Calculated properties

According to r2SCAN, LuBa2Cu3O6 (101) (#123) (t_film = 3.6 Å) has a workfunction of 3.86 eV. According to PET-MAD-S 1.6 (machine-learned potential), L12 AgAu3 (Pm-3m) has a B_0 of 113 GPa.